## SiO2 on Si(001) (model 2), Si atom (bonded to 1 H at 1.55 Å, 1 O at 1.73 Å and 3 Si at 2.40 to 2.52 Å; bonded to the added H; 2.0 Å into the Si from the interface) at interstitial H (charge -1; 2.5 Å into the Si from the interface) in a stack
PBEsol ΔSCF on HSE06 geometries results
remark: atoms' shifts narrowly missed their lab check; one small model of the interface; the frozen core made Si's shifts 12% too large in test molecules
Si 2p core-level shift relative to the mean binding energy inside defect-free Si: 0.29 eV
Si 2p initial-state shift with respect to the average binding energy in the interior of the silicon without the defect: 0.07 eV
ΔBE(Si 2p), final-state term, w.r.t. mean line inside defect-free Si: 0.22 eV